First-principles data

Within M06-SX, a neutral As-on-Sb antisite (site 1 of 2) in In7PAs4Sb2 in P1 (28-atom cell) is found to have a calculated widest gap near the Fermi level of 0.237 eV and a calculated gap between filled and empty levels of 0.237 eV. MgCdZn$_2$Te$_4$ in R3m was studied in PBEsol, where its calculated widest gap near the Fermi level equals 0.901 eV and its calculated gap between filled and empty levels equals 0.901 eV. The point defect V$_\text{Zr}$ (q = 0) (site 2 of 2) in Zn$_3$Al$_2$Zr$_3$N$_8$ in Cm (calculated in a cell of 32 atoms) was studied in HSE03, where its calculated widest gap near the Fermi level equals 0.859 eV, its calculated gap between filled and empty levels equals 0.000 eV, its net spin moment of the cell equals 4 μB and its largest spin moment on one atom equals 0.886 μB. The point defect Ge$_\text{Zn}$ in chalcopyrite ZnSiAs$_2$ (1 of 10 replaced) was studied in r²SCAN+rVV10, where its calculated widest gap near the Fermi level equals 0.831 eV and its calculated gap between filled and empty levels equals 0.155 eV. As measured, undoped ZnSiAs2 (chalcopyrite, I-42d) has a band gap of 1.7 eV (300 K, direct). Within r²SCAN+rVV10, the point defect V$_\text{O}$ (q = 0) (site 2 of 8) in MgZn$_7$O$_8$ in R3m (calculated in a cell of 48 atoms) (remark: doubtful: the result may owe much to the strain of another method's geometry) is found to have a calculated widest gap near the Fermi level of 1.169 eV and a calculated gap between filled and empty levels of 1.169 eV. Within HSE06, BaMnZnSe$_3$ in Cmcm (remark: not the ground state) is found to have a calculated widest gap near the Fermi level of 2.040 eV, a calculated gap between filled and empty levels of 2.040 eV and a largest spin moment on one atom of 4.663 μB. Within r²SCAN+rVV10, the point defect S$_\text{O}$ (site 4 of 6) in In$_2$CrMnO$_6$ in P1 (1 of 18 replaced) is found to have a calculated widest gap near the Fermi level of 0.405 eV and a calculated gap between filled and empty levels of 0.405 eV. A sheet of UO2F2 was studied in HSE06, where its calculated widest gap near the Fermi level equals 5.032 eV and its calculated gap between filled and empty levels equals 5.032 eV. The point defect Bi$_\text{Se}$ (site 1 of 5) in Ge$_8$SSe$_7$ in Cm (1 of 14 replaced) was studied in HSE06, where its calculated widest gap near the Fermi level equals 0.868 eV and its calculated gap between filled and empty levels equals 0.000 eV. A neutral Al-on-As antisite (site 7 of 7) in In3Al5PAs7 in Cm (48-atom cell) was studied in HSE06 (remark: doubtful: the moment doesn't fit the electron count, so bands are partly filled on this k-mesh), where its calculated widest gap near the Fermi level equals 0.604 eV, its calculated gap between filled and empty levels equals 0.000 eV, its net spin moment of the cell equals 1 μB and its largest spin moment on one atom equals 0.080 μB. The point defect V$_\text{Se}$ (q = 0) (site 2 of 3) in Y$_4$Se$_5$Te in C2/m (calculated in a cell of 30 atoms) was studied in optB88-vdW, where its calculated widest gap near the Fermi level equals 0.831 eV and its calculated gap between filled and empty levels equals 0.000 eV. Within r²SCAN+rVV10, the point defect Cs$_\text{K}$ in K$_2$Te$_3$ in Pnma (1 of 24 replaced) is found to have a calculated widest gap near the Fermi level of 0.871 eV and a calculated gap between filled and empty levels of 0.871 eV. The point defect B$_\text{Be}$ in Be$_3$ZnTe$_4$ in P$\bar{4}$3m (8.33% B doping) was studied in HSE06 (remark: doubtful: the cells may be in different spin or electronic states, so their differences needn't come from the stated change), where its calculated widest gap near the Fermi level equals 1.622 eV and its calculated gap between filled and empty levels equals 0.235 eV. Within B3LYP, MgSnO$_2$ in Ama2 is found to have a calculated widest gap near the Fermi level of 3.579 eV and a calculated gap between filled and empty levels of 3.579 eV. The point defect C$_\text{Se}$ in chalcopyrite CuAlSe$_2$ in I$\bar{4}$2d (5% C doping) was studied in PBEsol, where its calculated widest gap near the Fermi level equals 1.040 eV and its calculated gap between filled and empty levels equals 0.000 eV. As measured, undoped CuAlSe2 (chalcopyrite, I-42d) has a band gap of 2.67 eV. The point defect Al$_\text{Pb}$ (site 4 of 4) in Pb$_7$STe$_6$ in P$\bar{1}$ (1 of 14 replaced) was studied in rev-vdW-DF2, where its calculated widest gap near the Fermi level equals 0.539 eV and its calculated gap between filled and empty levels equals 0.000 eV. The point defect Fe$_\text{In}$ in chalcopyrite CuInTe$_2$ (1 of 8 replaced) was studied in HSE06 (remark: doubtful: the moment doesn't fit the electron count, so bands are partly filled on this k-mesh), where its calculated widest gap near the Fermi level equals 0.952 eV, its calculated gap between filled and empty levels equals 0.000 eV, its net spin moment of the cell equals 3.593 μB and its largest spin moment on one atom equals 3.606 μB. Experiment gives undoped CuInTe2 (chalcopyrite, I-42d) a band gap of 0.95 eV (298 K). Within HSE12s, the point defect H$_\text{i}$ (q = 0) in RbBeCl$_3$ in C2/m (calculated in a cell of 30 atoms) is found to have a calculated widest gap near the Fermi level of 4.621 eV, a calculated gap between filled and empty levels of 4.621 eV, a net spin moment of the cell of 1 μB and a largest spin moment on one atom of 0.783 μB. Ga substituting for Al in Al2AsSb in I-42d (12.5% Ga) was studied in SOGGA11-X, where its calculated widest gap near the Fermi level equals 3.449 eV and its calculated gap between filled and empty levels equals 3.449 eV. Within HSE06, the point defect Sn$_\text{Si}$ in reidite (ZrSiO$_4$) in I4$_1$/a (1 of 4 replaced) is found to have a calculated widest gap near the Fermi level of 5.736 eV and a calculated gap between filled and empty levels of 5.736 eV. In the lab, undoped ZrSiO4 (body-centred tetragonal, I41/amd) shows a band gap of 6.5 eV (approximate). The point defect V$_\text{Ca}$ (q = 0) in BaCaZnS$_3$ in Cmcm (calculated in a cell of 36 atoms) was studied in HSE06, where its calculated widest gap near the Fermi level equals 2.739 eV, its calculated gap between filled and empty levels equals 0.000 eV and its largest spin moment on one atom equals 0.283 μB. FeRh2Se4 in P-1 was studied in PBE0 (remark: doubtful), where its calculated widest gap near the Fermi level equals 1.319 eV and its calculated gap between filled and empty levels equals 1.319 eV. Mn$_2$Sn$_3$O$_8$ in C2/m was studied in HSE06, where its calculated widest gap near the Fermi level equals 1.928 eV, its calculated gap between filled and empty levels equals 1.928 eV and its largest spin moment on one atom equals 4.340 μB. Within LDA, the point defect Se$_\text{i}$ (q = 0) in La$_2$SeF$_2$Cl$_2$ in R$\bar{3}$m (calculated in a cell of 28 atoms) is found to have a calculated widest gap near the Fermi level of 1.739 eV and a calculated gap between filled and empty levels of 1.739 eV.